Calculated properties

Q: What does LDA give for Zr4RhFe (I422) (remark: doubtful: it includes the strain energy of another functional's geometry)?
A: The formation energy per atom is -0.36 eV per atom.